| formula | space group | case | functional | remark | highest Γ-point phonon frequency [cm-1] |
|---|---|---|---|---|---|
| cubic Co<sub>2</sub>CuAl | Fm-3m, no. 225 | keeping the Rh<sub>2</sub>CuAl lattice | DFT-PBEsol | without LO-TO splitting | 264 |